Computed values

CuAgGeTe3 [Cc, No. 9] | HSE06 hybrid DFT | computed direct gap E_g^dir: 0.29 eV
RbLiSn2 [Fd-3m] | DFT (PBE) | theoretical density: 3.73 g/cm^3 | energy above the lowest-energy combination of other phases: 38 meV atom⁻¹ | cohesive energy E_c: 2.45 eV per atom